Relaxed structures from a DFT study of P substituting for Cu at the metastable form of the coincidence interface of Al-terminated θ-CuAl2(001) with N-terminated WC-type TaN(0001)

They can include metastable forms and reference structures, such as a clean host or a free molecule. Learned potentials proposed many of the starting structures, and made any amorphous part.

A slab (Al70Cu35N60Ta45), relaxed in r2SCAN with the first 48 atoms held:
210
Lattice="6.0007 6.0007 0 -12.0015 6.0007 0 0 0 35.68" pbc="T T F"
Ta 0.406 1.334 13.439
Ta 2.379 3.336 13.401
Ta -6.038 5.78 13.444
Ta -8.828 6.54 13.379
Ta -4.007 7.711 13.428
Ta -4.772 10.523 13.443
Ta -2.414 2.139 13.466
Ta -5.202 2.934 13.484
Ta -0.398 4.147 13.478
Ta -3.206 4.921 13.535
Ta 4.409 5.306 13.467
Ta 1.585 6.112 13.48
Ta -1.187 6.921 13.515
Ta -6.847 8.548 13.485
Ta -2.041 9.744 13.464
N 0.813 2.938 14.83
N -1.954 3.702 14.824
N -4.922 4.561 14.791
N -7.68 5.395 14.809
N 0.007 5.747 14.82
N -10.389 6.131 14.807
N -2.795 6.582 14.825
N -5.625 7.399 14.766
N 2.019 7.687 14.844
N -8.499 8.133 14.788
N -3.623 9.255 14.849
N -1.195 0.928 14.883
N 2.797 4.888 14.87
N -6.329 10.164 14.871
N -0.79 8.56 15.039
Al -6.528 4.344 15.823
Al -5.279 8.895 15.844
Al -0.747 2.615 15.869
Al 3.145 6.457 15.865
Al -8.827 6.557 15.943
Al -2.45 8.074 15.897
Al -5.905 11.74 15.856
Al 2.391 3.307 15.981
Cu -4.434 6.116 15.994
Al 0.831 8.003 16.276
Cu -2.296 4.646 16.617
Al 0.194 5.395 16.667
Al -6.345 6.666 17.546
Al -4.558 4.31 17.619
Cu -1.106 0.701 17.705
Cu -2.805 2.608 17.842
Cu -3.472 9.281 17.811
Cu -8.476 8.254 17.87
N -1.285 1.008 6.515
N 0.716 3.008 6.51
N -2.081 3.806 6.535
N -4.876 4.603 6.535
N 2.718 5.011 6.513
N -7.678 5.402 6.508
N -0.08 5.806 6.534
N -10.484 6.207 6.499
N -2.877 6.602 6.536
N -5.68 7.405 6.513
N 1.92 7.807 6.534
N -8.482 8.209 6.498
N -0.876 8.601 6.533
N -3.679 9.405 6.512
N -6.485 10.209 6.506
Ta 0.368 1.355 7.565
Ta -2.429 2.154 7.592
Ta -5.227 2.952 7.6
Ta 2.369 3.357 7.561
Ta -0.429 4.154 7.59
Ta -3.226 4.952 7.605
Ta 4.369 5.357 7.573
Ta -6.029 5.753 7.578
Ta 1.571 6.155 7.591
Ta -8.831 6.555 7.553
Ta -1.226 6.951 7.603
Ta -4.029 7.754 7.579
Ta -6.83 8.556 7.566
Ta -2.028 9.753 7.578
Ta -4.831 10.555 7.564
N -1.212 0.933 9.141
N 0.786 2.935 9.135
N 2.791 4.938 9.14
N -7.603 5.324 9.136
N -10.412 6.129 9.124
N -5.606 7.33 9.14
N -8.407 8.134 9.124
N -3.603 9.326 9.14
N -6.409 10.132 9.134
N -2.01 3.733 9.162
N -4.803 4.528 9.163
N -0.008 5.734 9.161
N -2.801 6.525 9.165
N 1.991 7.733 9.161
N -0.803 8.526 9.162
Ta 0.388 1.331 10.542
Ta 2.391 3.334 10.535
Ta -8.81 6.53 10.525
Ta -6.809 8.534 10.547
Ta -4.809 10.529 10.542
Ta -2.409 2.132 10.571
Ta -5.207 2.931 10.581
Ta -0.41 4.133 10.568
Ta -3.208 4.929 10.588
Ta 4.394 5.333 10.554
Ta -6.007 5.731 10.555
Ta 1.593 6.134 10.569
Ta -1.205 6.93 10.585
Ta -4.006 7.725 10.554
Ta -2.004 9.727 10.557
N -1.211 0.93 11.994
N 0.785 2.931 11.978
N -2.016 3.737 12.025
N -4.814 4.538 12.027
N 2.799 4.939 11.992
N -7.615 5.332 11.98
N -0.01 5.74 12.019
N -10.423 6.135 11.968
N -2.799 6.518 12.026
N -5.626 7.348 11.982
N 1.987 7.739 12.019
N -8.415 8.142 11.964
N -0.809 8.538 12.023
N -3.607 9.33 11.986
N -6.409 10.135 11.997
Cu 1.283 1.337 17.721
Cu 2.113 6.447 18.101
Cu -0.421 3.427 18.172
Cu -6.975 3.899 18.212
Cu -3.808 6.719 18.219
Cu -6.116 9.153 18.179
Al -8.83 5.571 18.498
Al 3.817 4.664 18.872
Al -2.368 4.774 19.221
Al -1.728 7.684 19.232
Al -5.545 11.496 19.321
Al 1.673 2.977 19.645
Al 0.249 5.682 19.558
Al -1.569 1.506 19.824
Al -4.412 2.556 19.755
Al -5.615 5.457 19.812
Al -7.355 7.463 19.898
Al -4.439 8.59 19.897
Cu -0.595 3.598 20.645
Cu -9.631 6.643 20.555
Cu -6.555 9.608 20.63
Cu -6.559 3.368 20.685
Cu 2.377 6.344 20.66
Cu -3.542 6.423 20.693
Al -7.666 5.457 21.81
Al 0.381 1.488 21.861
Al 4.425 5.527 21.874
Al -1.544 5.551 21.915
Al -2.623 8.527 21.898
Al -4.506 10.525 21.875
Al -2.709 2.492 21.992
Al -4.555 4.363 22.029
Al 1.412 4.459 22.028
Al -5.691 7.359 21.996
Al 0.385 7.397 22.014
Al -8.689 8.585 21.998
Cu -6.636 3.499 23.129
Cu -0.632 3.514 23.066
Cu -3.615 6.456 23.095
Cu -6.59 9.509 23.05
Cu 2.379 6.404 23.25
Cu -9.598 6.515 23.175
Al -4.632 8.553 24.141
Al -5.738 11.596 24.073
Al -1.607 1.522 24.161
Al -2.709 4.367 24.193
Al -8.667 4.505 24.231
Al -1.602 7.438 24.154
Al 1.378 2.523 24.275
Al 3.467 4.3 24.319
Al -5.689 5.548 24.327
Al -7.57 7.533 24.308
Al -4.703 2.43 24.422
Al 0.339 5.449 24.397
Cu -0.542 3.413 25.548
Cu -3.598 6.449 25.546
Cu -6.78 3.492 25.606
Al 2.565 6.265 25.904
Al -9.87 6.461 25.966
Cu -2.849 2.686 26.132
Cu -0.409 0.901 26.165
Cu -5.726 7.612 26.277
Al -3.271 8.92 26.32
Al -5.651 10.255 26.419
Cu -1.435 7.261 26.578
Al -4.731 4.452 26.674
Al -7.37 5.699 26.747
Al -8.045 8.727 26.684
Al -2.022 4.908 26.872
Cu 0.4 5.362 26.894
Cu 0.904 7.938 27.064
Cu 4.2 5.118 27.434
Al -0.556 2.842 27.962
Al -3.622 6.779 28.088
Al -1.212 9.224 28.165
Al 0.31 0.326 28.454
Al -3.714 10.411 28.484
Al -3.226 3.113 28.623
Al 2.215 6.34 28.588
Al -9.047 7.013 28.576
Al -0.802 6.47 28.846
Al -6.281 7.275 28.779
Al 2.946 3.671 29.102
Cu 0.693 4.518 29.236
Al -6.351 9.876 29.15
Al -5.349 4.87 29.305
Al 0.666 8.325 29.952

A slab (Al70Cu34N60PTa45), relaxed in r2SCAN with the first 48 atoms held:
210
Lattice="6.0007 6.0007 0 -12.0015 6.0007 0 0 0 35.68" pbc="T T F"
Ta 0.406 1.334 13.439
Ta 2.379 3.336 13.401
Ta -6.038 5.78 13.444
Ta -8.828 6.54 13.379
Ta -4.007 7.711 13.428
Ta -4.772 10.523 13.443
Ta -2.414 2.139 13.466
Ta -5.202 2.934 13.484
Ta -0.398 4.147 13.478
Ta -3.206 4.921 13.535
Ta 4.409 5.306 13.467
Ta 1.585 6.112 13.48
Ta -1.187 6.921 13.515
Ta -6.847 8.548 13.485
Ta -2.041 9.744 13.464
N 0.813 2.938 14.83
N -1.954 3.702 14.824
N -4.922 4.561 14.791
N -7.68 5.395 14.809
N 0.007 5.747 14.82
N -10.389 6.131 14.807
N -2.795 6.582 14.825
N -5.625 7.399 14.766
N 2.019 7.687 14.844
N -8.499 8.133 14.788
N -3.623 9.255 14.849
N -1.195 0.928 14.883
N 2.797 4.888 14.87
N -6.329 10.164 14.871
N -0.79 8.56 15.039
Al -6.528 4.344 15.823
Al -5.279 8.895 15.844
Al -0.747 2.615 15.869
Al 3.145 6.457 15.865
Al -8.827 6.557 15.943
Al -2.45 8.074 15.897
Al -5.905 11.74 15.856
Al 2.391 3.307 15.981
Cu -4.434 6.116 15.994
Al 0.831 8.003 16.276
Cu -2.296 4.646 16.617
Al 0.194 5.395 16.667
Al -6.345 6.666 17.546
Al -4.558 4.31 17.619
Cu -1.106 0.701 17.705
Cu -2.805 2.608 17.842
Cu -3.472 9.281 17.811
Cu -8.476 8.254 17.87
N -1.285 1.008 6.515
N 0.716 3.008 6.51
N -2.081 3.806 6.535
N -4.876 4.602 6.535
N 2.718 5.01 6.513
N -7.678 5.402 6.508
N -0.08 5.806 6.534
N -10.485 6.207 6.499
N -2.877 6.602 6.536
N -5.68 7.405 6.512
N 1.92 7.806 6.534
N -8.482 8.209 6.498
N -0.876 8.601 6.533
N -3.679 9.405 6.512
N -6.485 10.209 6.506
Ta 0.368 1.355 7.565
Ta -2.43 2.154 7.592
Ta -5.227 2.952 7.6
Ta 2.369 3.357 7.561
Ta -0.429 4.154 7.589
Ta -3.226 4.951 7.605
Ta 4.369 5.357 7.573
Ta -6.029 5.753 7.578
Ta 1.571 6.155 7.591
Ta -8.831 6.555 7.553
Ta -1.226 6.951 7.603
Ta -4.029 7.754 7.579
Ta -6.83 8.556 7.566
Ta -2.028 9.753 7.578
Ta -4.831 10.555 7.564
N -1.212 0.933 9.141
N 0.786 2.935 9.135
N 2.791 4.938 9.14
N -7.603 5.324 9.136
N -10.412 6.129 9.124
N -5.606 7.33 9.14
N -8.407 8.135 9.124
N -3.603 9.326 9.14
N -6.409 10.132 9.134
N -2.01 3.733 9.162
N -4.803 4.528 9.163
N -0.008 5.734 9.161
N -2.801 6.525 9.165
N 1.991 7.733 9.161
N -0.803 8.526 9.162
Ta 0.388 1.331 10.541
Ta 2.391 3.334 10.535
Ta -8.81 6.53 10.525
Ta -6.809 8.534 10.547
Ta -4.809 10.529 10.542
Ta -2.409 2.132 10.571
Ta -5.208 2.931 10.581
Ta -0.411 4.133 10.568
Ta -3.208 4.929 10.588
Ta 4.394 5.333 10.554
Ta -6.007 5.731 10.555
Ta 1.593 6.134 10.57
Ta -1.205 6.93 10.585
Ta -4.005 7.725 10.554
Ta -2.004 9.727 10.557
N -1.211 0.93 11.993
N 0.785 2.931 11.978
N -2.016 3.737 12.025
N -4.814 4.538 12.026
N 2.799 4.939 11.992
N -7.615 5.332 11.98
N -0.01 5.74 12.019
N -10.423 6.135 11.968
N -2.799 6.519 12.026
N -5.626 7.348 11.982
N 1.987 7.739 12.019
N -8.415 8.142 11.964
N -0.809 8.538 12.023
N -3.607 9.33 11.986
N -6.409 10.135 11.997
Cu 1.28 1.322 17.713
Cu 2.141 6.44 18.109
Cu -0.425 3.427 18.163
Cu -6.978 3.918 18.219
Cu -3.812 6.728 18.233
Cu -6.101 9.152 18.2
Al -8.844 5.575 18.507
Al 3.84 4.652 18.904
Al -2.368 4.774 19.223
Al -1.701 7.688 19.205
Al -5.548 11.505 19.356
Al 0.264 5.665 19.53
Al 1.684 2.981 19.614
Al -4.4 2.546 19.744
Al -1.588 1.516 19.813
Al -5.598 5.474 19.811
Al -7.345 7.493 19.904
Al -4.4 8.627 19.925
Cu -0.585 3.598 20.64
Cu -9.616 6.667 20.554
Cu -6.525 3.368 20.677
Cu 2.381 6.339 20.652
Cu -3.515 6.44 20.701
Cu -6.52 9.601 20.711
Al 0.385 1.517 21.805
Al -7.644 5.443 21.751
Al 4.415 5.518 21.855
Al -1.518 5.551 21.91
Al -2.555 8.522 21.907
Al -4.472 10.521 21.907
Al -2.69 2.525 21.99
Al -4.528 4.386 22.013
Al 1.433 4.457 22.005
Al -5.67 7.371 22.002
Al 0.396 7.413 21.997
Al -8.656 8.631 22.036
Cu -6.594 3.503 23.147
Cu -0.61 3.508 23.078
Cu -9.614 6.529 23.146
Cu -3.554 6.462 23.096
Cu 2.401 6.448 23.215
Cu -6.538 9.519 23.198
Al -5.834 11.791 23.95
Al -4.459 8.493 24.124
Al -1.671 1.613 24.244
Al -2.631 4.449 24.233
Al -8.578 4.53 24.168
Al -7.556 7.419 24.23
Al -4.658 2.501 24.334
Al 1.401 2.524 24.301
Al 0.397 5.427 24.292
Al -5.643 5.524 24.326
Al -1.534 7.436 24.268
Al 3.451 4.439 24.413
Cu -3.598 6.479 25.522
Cu -6.738 3.535 25.648
Cu -0.587 3.501 25.648
Al -6.03 9.92 25.776
Al -10.145 6.079 25.922
Al 2.354 6.452 26.033
Cu -3.012 2.858 26.097
Cu -5.799 7.416 26.189
Cu 1.783 3.895 26.431
Al -3.336 9.315 26.466
Al -8.226 8.407 26.606
Al -7.557 5.691 26.684
Cu 0.115 5.743 26.723
Cu -1.648 7.506 26.75
Al -1.135 1.334 26.858
Al -4.843 4.636 26.889
Cu 4.069 4.944 26.905
Al -2.17 5.004 27.05
Cu 0.819 8.1 27.241
Al 1.454 1.686 28.03
Al -3.751 7.106 27.987
Al -1.051 9.445 28.327
Al -5.89 8.803 28.368
Al 0.181 4.057 28.53
Al -6.223 11.498 28.534
Al -3.113 2.798 28.584
Al -9.523 5.036 28.569
Al 3.015 3.793 28.832
Al -0.857 6.613 28.942
Al -8.057 7.267 29.131
Al -5.826 5.838 29.187
P -0.837 1.91 29.255
Al -3.158 5.177 29.691

A slab (Al70Cu35N60Ta45), relaxed in r2SCAN with the first 48 atoms held:
210
Lattice="6.0007 6.0007 0 -12.0015 6.0007 0 0 0 35.68" pbc="T T F"
Ta 0.406 1.334 13.439
Ta 2.379 3.336 13.401
Ta -6.038 5.78 13.444
Ta -8.828 6.54 13.379
Ta -4.007 7.711 13.428
Ta -4.772 10.523 13.443
Ta -2.414 2.139 13.466
Ta -5.202 2.934 13.484
Ta -0.398 4.147 13.478
Ta -3.206 4.921 13.535
Ta 4.409 5.306 13.467
Ta 1.585 6.112 13.48
Ta -1.187 6.921 13.515
Ta -6.847 8.548 13.485
Ta -2.041 9.744 13.464
N 0.813 2.938 14.83
N -1.954 3.702 14.824
N -4.922 4.561 14.791
N -7.68 5.395 14.809
N 0.007 5.747 14.82
N -10.389 6.131 14.807
N -2.795 6.582 14.825
N -5.625 7.399 14.766
N 2.019 7.687 14.844
N -8.499 8.133 14.788
N -3.623 9.255 14.849
N -1.195 0.928 14.883
N 2.797 4.888 14.87
N -6.329 10.164 14.871
N -0.79 8.56 15.039
Al -6.528 4.344 15.823
Al -5.279 8.895 15.844
Al -0.747 2.615 15.869
Al 3.145 6.457 15.865
Al -8.827 6.557 15.943
Al -2.45 8.074 15.897
Al -5.905 11.74 15.856
Al 2.391 3.307 15.981
Cu -4.434 6.116 15.994
Al 0.831 8.003 16.276
Cu -2.296 4.646 16.617
Al 0.194 5.395 16.667
Al -6.345 6.666 17.546
Al -4.558 4.31 17.619
Cu -1.106 0.701 17.705
Cu -2.805 2.608 17.842
Cu -3.472 9.281 17.811
Cu -8.476 8.254 17.87
N -1.285 1.008 6.515
N 0.716 3.008 6.51
N -2.081 3.806 6.535
N -4.876 4.602 6.535
N 2.718 5.01 6.513
N -7.678 5.402 6.508
N -0.08 5.806 6.534
N -10.485 6.207 6.499
N -2.877 6.602 6.536
N -5.68 7.405 6.512
N 1.92 7.806 6.534
N -8.482 8.209 6.498
N -0.877 8.601 6.533
N -3.679 9.405 6.512
N -6.485 10.209 6.506
Ta 0.368 1.355 7.565
Ta -2.43 2.154 7.592
Ta -5.227 2.951 7.6
Ta 2.369 3.357 7.561
Ta -0.429 4.154 7.589
Ta -3.226 4.951 7.605
Ta 4.369 5.357 7.573
Ta -6.029 5.753 7.578
Ta 1.571 6.155 7.591
Ta -8.831 6.555 7.553
Ta -1.226 6.951 7.603
Ta -4.029 7.754 7.578
Ta -6.83 8.556 7.566
Ta -2.028 9.753 7.578
Ta -4.831 10.555 7.564
N -1.212 0.933 9.141
N 0.786 2.935 9.135
N 2.791 4.938 9.14
N -7.603 5.324 9.136
N -10.412 6.129 9.124
N -5.606 7.33 9.14
N -8.407 8.134 9.124
N -3.603 9.326 9.14
N -6.409 10.132 9.134
N -2.01 3.733 9.162
N -4.803 4.528 9.163
N -0.008 5.734 9.161
N -2.801 6.525 9.165
N 1.991 7.733 9.161
N -0.803 8.526 9.162
Ta 0.388 1.331 10.541
Ta 2.391 3.334 10.535
Ta -8.81 6.53 10.524
Ta -6.809 8.534 10.546
Ta -4.809 10.529 10.542
Ta -2.409 2.132 10.571
Ta -5.208 2.931 10.581
Ta -0.411 4.133 10.568
Ta -3.208 4.929 10.588
Ta 4.394 5.333 10.554
Ta -6.007 5.731 10.555
Ta 1.593 6.134 10.569
Ta -1.205 6.93 10.585
Ta -4.005 7.725 10.554
Ta -2.004 9.727 10.557
N -1.211 0.93 11.993
N 0.785 2.931 11.978
N -2.016 3.737 12.025
N -4.814 4.538 12.026
N 2.799 4.939 11.992
N -7.615 5.332 11.981
N -0.01 5.74 12.019
N -10.423 6.134 11.968
N -2.799 6.518 12.026
N -5.626 7.348 11.982
N 1.987 7.739 12.019
N -8.414 8.142 11.964
N -0.809 8.538 12.023
N -3.607 9.33 11.986
N -6.409 10.135 11.997
Cu 1.278 1.315 17.71
Cu 2.126 6.443 18.097
Cu -0.432 3.43 18.154
Cu -6.977 3.911 18.235
Cu -3.825 6.736 18.245
Cu -6.093 9.137 18.21
Al -8.841 5.575 18.517
Al 3.836 4.649 18.87
Al -2.375 4.788 19.22
Al -1.718 7.691 19.235
Al -5.545 11.496 19.351
Al 0.248 5.678 19.523
Al 1.687 2.987 19.587
Al -4.474 2.561 19.715
Al -1.574 1.524 19.801
Al -5.599 5.459 19.819
Al -7.339 7.489 19.907
Al -4.381 8.631 19.938
Cu -0.59 3.608 20.616
Cu 2.366 6.391 20.616
Cu -9.609 6.663 20.578
Cu -6.565 3.379 20.717
Cu -3.53 6.435 20.737
Cu -6.52 9.604 20.708
Al 0.383 1.536 21.781
Al -7.631 5.46 21.786
Al 4.396 5.525 21.809
Al -2.715 2.599 21.919
Al 1.424 4.472 21.943
Al -1.531 5.539 21.925
Al -4.456 10.509 21.903
Al -5.646 7.364 22.008
Al 0.356 7.413 22.002
Al -2.551 8.479 21.971
Al -8.651 8.638 22.018
Al -4.561 4.41 22.053
Cu -0.606 3.504 23.058
Cu 2.38 6.459 23.128
Cu -6.598 3.469 23.203
Cu -3.525 6.447 23.163
Cu -9.609 6.529 23.164
Cu -6.521 9.539 23.186
Al -5.871 11.837 23.893
Al -1.784 1.684 24.139
Al -8.614 4.484 24.163
Al 0.437 5.384 24.246
Al -7.53 7.448 24.213
Al -4.454 8.457 24.162
Al -4.598 2.539 24.33
Al 1.397 2.571 24.271
Al 3.418 4.441 24.324
Al -2.544 4.494 24.347
Al -5.656 5.53 24.342
Al -1.47 7.382 24.444
Cu -3.625 6.5 25.599
Cu -6.833 3.6 25.689
Al -9.999 6.246 25.747
Al -6.055 9.871 25.677
Cu -0.532 3.46 25.759
Al 2.404 6.445 25.97
Cu -2.884 2.785 26.16
Cu -5.952 7.3 26.249
Al -0.712 0.826 26.264
Cu 1.808 4.046 26.349
Cu -0.03 5.895 26.549
Al -3.41 9.428 26.523
Al -8.342 8.336 26.593
Al -4.873 4.72 26.892
Cu 4.09 4.811 26.873
Cu -1.794 7.604 26.95
Cu 0.812 8.163 26.854
Al -7.688 5.548 27.035
Al -2.196 4.945 27.224
Al 1.178 1.925 27.886
Al -4.035 7.231 28.021
Cu -1.23 2.479 28.106
Al -6.155 9.159 28.299
Al -10.222 5.308 28.356
Al 0.343 4.412 28.536
Al -0.635 9.282 28.501
Al -3.623 2.889 28.632
Al 5.082 6.022 28.805
Al 3.007 3.838 28.859
Al -1.075 6.614 29.116
Al -8.299 7.249 29.127
Al -6.052 5.843 29.295
Al -3.432 5.26 29.731

A slab (Al70Cu34N60PTa45), relaxed in r2SCAN with the first 48 atoms held:
210
Lattice="6.0007 6.0007 0 -12.0015 6.0007 0 0 0 35.68" pbc="T T F"
Ta 0.406 1.334 13.439
Ta 2.379 3.336 13.401
Ta -6.038 5.78 13.444
Ta -8.828 6.54 13.379
Ta -4.007 7.711 13.428
Ta -4.772 10.523 13.443
Ta -2.414 2.139 13.466
Ta -5.202 2.934 13.484
Ta -0.398 4.147 13.478
Ta -3.206 4.921 13.535
Ta 4.409 5.306 13.467
Ta 1.585 6.112 13.48
Ta -1.187 6.921 13.515
Ta -6.847 8.548 13.485
Ta -2.041 9.744 13.464
N 0.813 2.938 14.83
N -1.954 3.702 14.824
N -4.922 4.561 14.791
N -7.68 5.395 14.809
N 0.007 5.747 14.82
N -10.389 6.131 14.807
N -2.795 6.582 14.825
N -5.625 7.399 14.766
N 2.019 7.687 14.844
N -8.499 8.133 14.788
N -3.623 9.255 14.849
N -1.195 0.928 14.883
N 2.797 4.888 14.87
N -6.329 10.164 14.871
N -0.79 8.56 15.039
Al -6.528 4.344 15.823
Al -5.279 8.895 15.844
Al -0.747 2.615 15.869
Al 3.145 6.457 15.865
Al -8.827 6.557 15.943
Al -2.45 8.074 15.897
Al -5.905 11.74 15.856
Al 2.391 3.307 15.981
Cu -4.434 6.116 15.994
Al 0.831 8.003 16.276
Cu -2.296 4.646 16.617
Al 0.194 5.395 16.667
Al -6.345 6.666 17.546
Al -4.558 4.31 17.619
Cu -1.106 0.701 17.705
Cu -2.805 2.608 17.842
Cu -3.472 9.281 17.811
Cu -8.476 8.254 17.87
N -1.285 1.008 6.515
N 0.716 3.008 6.51
N -2.081 3.806 6.535
N -4.876 4.602 6.535
N 2.718 5.01 6.513
N -7.678 5.402 6.508
N -0.08 5.806 6.534
N -10.485 6.207 6.499
N -2.877 6.602 6.536
N -5.68 7.404 6.512
N 1.92 7.806 6.534
N -8.482 8.209 6.498
N -0.876 8.601 6.533
N -3.679 9.405 6.512
N -6.485 10.209 6.506
Ta 0.368 1.355 7.565
Ta -2.43 2.154 7.592
Ta -5.227 2.951 7.6
Ta 2.369 3.357 7.561
Ta -0.429 4.154 7.59
Ta -3.226 4.951 7.605
Ta 4.369 5.357 7.573
Ta -6.029 5.753 7.578
Ta 1.572 6.155 7.591
Ta -8.831 6.555 7.553
Ta -1.226 6.951 7.603
Ta -4.029 7.754 7.579
Ta -6.83 8.556 7.566
Ta -2.028 9.753 7.578
Ta -4.831 10.555 7.564
N -1.212 0.933 9.141
N 0.786 2.935 9.135
N 2.791 4.938 9.14
N -7.603 5.324 9.136
N -10.412 6.129 9.124
N -5.606 7.33 9.14
N -8.407 8.135 9.125
N -3.603 9.326 9.14
N -6.409 10.132 9.134
N -2.01 3.733 9.162
N -4.803 4.528 9.163
N -0.008 5.734 9.162
N -2.801 6.525 9.165
N 1.991 7.733 9.161
N -0.803 8.526 9.162
Ta 0.388 1.331 10.542
Ta 2.391 3.334 10.535
Ta -8.81 6.53 10.525
Ta -6.809 8.534 10.547
Ta -4.809 10.529 10.542
Ta -2.409 2.132 10.571
Ta -5.208 2.931 10.581
Ta -0.411 4.133 10.568
Ta -3.208 4.929 10.588
Ta 4.394 5.333 10.555
Ta -6.007 5.731 10.555
Ta 1.593 6.134 10.57
Ta -1.205 6.93 10.585
Ta -4.005 7.725 10.554
Ta -2.004 9.727 10.557
N -1.21 0.93 11.993
N 0.785 2.931 11.978
N -2.016 3.737 12.025
N -4.814 4.537 12.026
N 2.799 4.939 11.992
N -7.616 5.333 11.98
N -0.01 5.74 12.019
N -10.423 6.135 11.968
N -2.799 6.519 12.025
N -5.626 7.349 11.982
N 1.987 7.739 12.019
N -8.414 8.142 11.964
N -0.809 8.538 12.023
N -3.607 9.33 11.986
N -6.409 10.135 11.997
Cu 1.274 1.329 17.717
Cu 2.078 6.455 18.065
Cu -0.434 3.436 18.163
Cu -6.981 3.936 18.223
Cu -3.801 6.729 18.237
Cu -6.103 9.155 18.2
Al -8.846 5.583 18.515
Al 3.836 4.661 18.861
Al -2.383 4.777 19.236
Al -1.716 7.719 19.235
Al -5.553 11.512 19.369
Al 0.218 5.68 19.542
Al 1.67 2.993 19.599
Al -1.544 1.529 19.804
Al -4.404 2.579 19.751
Al -5.567 5.485 19.816
Al -7.325 7.49 19.906
Al -4.403 8.612 19.924
Cu 2.401 6.297 20.512
Cu -0.592 3.599 20.643
Cu -9.601 6.694 20.566
Cu -6.541 3.409 20.687
Cu -3.502 6.451 20.738
Cu -6.513 9.595 20.714
Al 0.386 1.52 21.831
Al -7.623 5.488 21.785
Al 4.459 5.537 21.804
Al -2.668 2.583 21.948
Al 0.354 7.422 21.913
Al -2.562 8.533 21.943
Al -4.446 10.53 21.874
Al -4.52 4.407 22.041
Al 1.414 4.442 21.954
Al -1.516 5.524 21.973
Al -5.656 7.403 22.042
Al -8.64 8.636 22.04
Cu 2.404 6.476 22.954
Cu -6.568 3.523 23.149
Cu -0.623 3.484 23.116
Cu -3.534 6.487 23.136
Cu -9.573 6.562 23.158
Cu -6.569 9.536 23.211
Al -5.734 11.696 23.921
Al -1.763 1.456 24.163
Al -8.603 4.537 24.163
Al 0.473 5.497 24.198
Al -4.524 8.533 24.215
Al -4.645 2.343 24.334
Al 1.35 2.526 24.329
Al -2.668 4.301 24.347
Al 3.322 4.581 24.289
Al -1.448 7.469 24.311
Al -5.588 5.611 24.358
Al -7.581 7.573 24.391
Cu -6.675 3.638 25.601
Cu -3.403 6.472 25.552
Cu -0.742 3.104 25.699
Al -9.944 6.21 25.938
Cu -0.572 0.476 26.047
Al -6.322 9.929 26.006
Cu 1.372 4.335 26.182
Cu -3.077 2.351 26.269
Al -1.231 5.367 26.404
Cu 0.857 6.82 26.406
Cu -5.466 7.55 26.419
Al -3.274 9.293 26.429
Al -8.77 8.79 26.479
Al -7.391 5.862 26.57
Al -4.558 4.542 26.674
Cu -1.512 7.682 26.834
Al 3.178 5.731 27.042
Cu 0.972 2.033 27.278
Al -1.362 1.836 28.094
Al -6.804 3.598 28.148
Al -3.431 6.746 28.08
Al -5.647 11.692 28.266
Al -4.37 2.254 28.396
Al 0.225 4.07 28.379
Al -4.923 9.025 28.542
Al -2.432 4.17 28.608
Al -9.155 7.324 28.669
Al -7.468 9.517 28.673
Al -9.036 4.767 28.796
Al -0.461 6.595 28.762
Al -6.355 6.787 28.841
P 4.102 5.79 29.354
Al -4.787 4.764 29.494
